Simulation summary

## FeB-type ZrGe, under biaxial strain of -2.25% in the (001) plane, other dimensions fixed
PBEsol results
average DOS within approximately ±0.2 eV of the Fermi level: 0.219 states/eV per atom
energy relative to the unstrained structure: 21.01 meV atom⁻¹
average of the two in-plane principal stresses (tension taken as positive): -8.293 GPa